Simulation summary

Crystal	Space group	Method	E(lowest collinear) − E(noncollinear) [meV per magnetic atom]	Energy lowering due to spin noncollinearity with the structure frozen [meV per magnetic atom]	Noncoplanar stabilization energy relative to the most stable coplanar or collinear spin configuration [meV per magnetic atom]	Energy gain of the lowest magnetic state found (collinear or noncollinear) over the trial's own order [meV per magnetic atom]	∠(S_i, S_j) for the closest spins that are neither parallel nor antiparallel [degrees]	Resultant moment per magnetic site with spin orientations relaxed [μ_B]
Mn3Ir	P63/mmc	r²SCAN	49.1	49.8	0.0	56.7	120	0.00